At the r²SCAN level, Y2Ni3PtP4 [No. 115] shows a permittivity at 633 nm (ε1) of 2.6 and a permittivity at 633 nm (ε2) of 19.
At the r²SCAN+rVV10 level, La8ZnBi5 [No. 82] shows a bulk modulus of 46 GPa.
At the r²SCAN level, Gd3O4Br [No. 63] shows an electron density of states mass of 0.71 m_e, an effective density of conduction states at 300 K of 1.5e+19 per cm³, a distance to the next conduction band of its spin of 0.20 eV, a hole mass of 3.5 m_e, a hole density of states mass of 3.5 m_e and an effective density of valence states at 300 K of 1.6e+20 per cm³.
At the r²SCAN+rVV10 level, YbCmTe3 [No. 63] shows a plasma frequency of 1.50 eV, a rms Fermi velocity of 1.62 ×10⁵ m/s, a resistivity times mean free path of 54.0 ×10⁻¹⁶ Ω m², a lowest plasma frequency of 1.40 eV, a highest plasma frequency of 1.64 eV and a resistivity times mean free path along best axis of 40.0 ×10⁻¹⁶ Ω m².
According to r²SCAN+U+rVV10, K2VBr4 [No. 65] has an electron density of states mass of 2.4 m_e, an effective density of conduction states at 300 K of 9.5e+19 per cm³, a distance to the next conduction band of its spin of 0.17 eV, a distance to the conduction bottom of the other spin of 0.47 eV, a hole mass of 6.2 m_e and a hole density of states mass of 3.3 m_e.
At the r²SCAN+rVV10 level, C13H13AgN2O2S [No. 2] shows an electron mass (at 8° from the normal to the bc plane) of 2.0 m_e, an electron mass (at 18° from [011]) of 11 m_e and an electron mass (at 13° from [01−1]) of 20 m_e.
According to r²SCAN, Na3CaB5O10 [No. 2] has an electron density of states mass of 0.57 m_e, an effective density of conduction states at 300 K of 1.1e+19 per cm³, a distance to the next conduction band of 1.37 eV, a hole mass of 14 m_e, a hole density of states mass of 8.9 m_e and an effective density of valence states at 300 K of 6.7e+20 per cm³.
According to HSE, Ag2MgSnSe4 [No. 82] has a calculated band gap of 1.31 eV.